First-principles data

According to DD-PBE0 on HSE06 geometries, the complex formed by a substitutional Si impurity and a C interstitial in cubic diamond (carbon) (charge +1, spin 1/2, about Cs symmetry, nucleus: Si with 4 C at 1.74 to 1.78 Å, part of the defect, 2.33 Å from the atom with the most spin) (remark: the isotropic part lacks core polarization) has an A_iso(²⁹Si) of -1.88 MHz and an anisotropic ²⁹Si hyperfine constant b (A∥ = a + 2b) of -1.24 MHz.
According to r2SCAN, the recoil ejection of AlBr from the surface of Br-modified Al(111) (3.6 Br nm⁻² added to the bare surface) (kick along the outward normal to the group AlBr as a whole with ligands that it shared with its neighbours, which has 9 Al-Al and 1 Br-Al bonds to the surface and whose Al lies 2.66 Å below the highest atom, 0.83 nm² cell at 0 K) has a mean length of its Al–Al bonds with the surface prior to the kick of 2.87 Å, a Br–Al bond length to the surface before the recoil of 2.62 Å, a length of the group's internal Al-Br bond before the kick of 2.61 Å, a total Bader charge of the group before recoil of -0.38 e, a net atomic charge from Bader analysis of the Al atom about to be kicked of 0.41 e and a pre-recoil average Bader net charge of the aluminum atoms bonded to it of 0.08 e.
At the r²SCAN with semicore states level, an In atom (bonded to 6 O at 2.12 to 2.31 Å) in amorphous In₂O₃ (a-In₂O₃) (pristine structure from quench run 7) (remark: such values missed their lab check, which had only other elements; a learned potential made the glass) shows a C_Q(¹¹⁵In) of 143 MHz.
At the RPBE//r²SCAN+rVV10 level, the removal of one surface atom as SrCl2(g) on SrTiO₃(001) (tetragonal, TiO₂-terminated), starting from the bare surface, with 5.0 O per square nanometre exchanged for 2 Cl apiece (surface unit cell of 1.21 nm²) (remark: not checked against measurements; a rebuilt layer, which a real surface needn't reach; an upper bound) shows a lowest removal energy found among the sites, with any ligands supplied by the surface of 3.12 eV.
According to LAK on r²SCAN geometries, an In atom (bonded to 6 O; 2.97 Å from the defect) (the lower in coupling of 2 such) at interstitial H (charge -1; as a hydroxyl; nearest metals Zn at 2.4 Å, In at 2.5 Å, Zn at 2.7 Å, In at 2.8 Å and In at 3.0 Å) in amorphous mixed oxide of indium, gallium and zinc in the atomic proportions 4:1:1 (remark: such values missed their lab check, which had only other elements; a learned potential made the glass; it may ionize in a larger cell; metals trap two of the electrons, and in HSE06 such forms are almost never as stable as charge +1) has a C_Q(¹¹⁵In) of -153 MHz.
According to r²SCAN with HSE06 band edges, Fe on Si's site in HfSiO4 [I41/amd] (remark: less sure for a partly filled d or f shell; the host's gap may be too narrow; this method missed its lab check) has a charge-state transition level (1-/2-) referenced to the VBM of 5.34 eV and a charge-state transition level (1-/2-) under the CBM of 1.91 eV.
At the rev-vdW-DF2 level, the activated complex for nitrogen diffusion into the (100) face of CoSi terminated by cobalt and silicon (θ_N = 1.3 atoms/nm², between the lowest surface minimum and the lowest subsurface minimum at depth ≤ 2.15 Å) shows a vertical offset of N above the highest atoms of the clean substrate of -0.57 Å, a d_min(N–Si) of 1.72 Å, a d_min(N–Co) of 1.82 Å and a q_Bader(N) of -1.77 e.
According to PBEsol on HSE06 geometries, W on Zr's site in monoclinic ZrO2 [P21/c] (charge +1, spin 1/2, about C1 symmetry, nucleus: O with 1 W at 1.91 Å and 2 Zr at 2.18 to 2.21 Å, 1.91 Å from the atom with the most spin) has an a_iso(¹⁷O) of 3.31 MHz, an electron–nuclear dipolar coupling constant T for ¹⁷O (A∥ = A_iso + 2T) of -5.80 MHz, a ¹⁷O NQCC of 2.54 MHz and a ∫(ρ↑ − ρ↓) dV over the atom's Voronoi cell of 0.037 electrons.